- RbCoMn3O8 (space group Cm, monoclinic): r²SCAN+rVV10 energy above the convex hull of competing phases -31 meV per atom
- Li2MnO2 (space group I212121, orthorhombic): r2SCAN energy above the convex hull of competing phases 35 meV per atom